Ta3MoS8 [Cm] | Meep, on r2SCAN+rVV10 | wire-grid polarisation extinction ratio for 365 nm light 19.5 dB | wire grid polarizer transmission (365 nm) 71 %
TlNiTm4 [F-43m, #216] | Meep, on r2SCAN | wire-grid polarisation extinction ratio for 365 nm light 23.9 dB | wire grid polarizer transmission (365 nm) 66 %
VMo2O6 [P42/mnm] | Meep, on r2SCAN+U+rVV10 | wire-grid polarisation extinction ratio for 365 nm light 5.6 dB | wire grid polarizer transmission (365 nm) 84 %
Ir5VSc2B2 [P4/mbm, #127] | Meep, on r2SCAN | wire-grid polarisation extinction ratio for 365 nm light 43.2 dB | wire grid polarizer transmission (365 nm) 62 %
NiMgLa2O6 [R-3, #148] | Meep, on r2SCAN+U with the gap of HSE06 | wire-grid polarisation extinction ratio for 365 nm light 8.8 dB | wire grid polarizer transmission (365 nm) 83 %
Pd6GaAl [P4/mmm] | Meep, on r2SCAN | wire-grid polarisation extinction ratio for 365 nm light 24.9 dB | wire grid polarizer transmission (365 nm) 68 %
FeLiP [P4/nmm, #129] | Meep, on r2SCAN+rVV10 | wire-grid polarisation extinction ratio for 365 nm light 18.1 dB | wire grid polarizer transmission (365 nm) 64 %
Rh5Fe2Si [Pbam, #55] | Meep, on r2SCAN | wire-grid polarisation extinction ratio for 365 nm light 33.0 dB | wire grid polarizer transmission (365 nm) 69 %
Sc2Ho3S7 [Cm, #8] | Meep, on r2SCAN | wire-grid polarisation extinction ratio for 365 nm light 9.8 dB | wire grid polarizer transmission (365 nm) 82 %
Hg2YTe [Cmcm, #63] | Meep, on r2SCAN+rVV10 | wire-grid polarisation extinction ratio for 365 nm light 29.7 dB | wire grid polarizer transmission (365 nm) 66 %
Mg3Ga2Se6 [R3] | Meep, on r2SCAN+U with the gap of HSE06 | wire-grid polarisation extinction ratio for 365 nm light 3.3 dB | wire grid polarizer transmission (365 nm) 90 %
Cu4BaAs3 [P4/mmm, #123] | Meep, on r2SCAN | wire-grid polarisation extinction ratio for 365 nm light 20.0 dB | wire grid polarizer transmission (365 nm) 69 %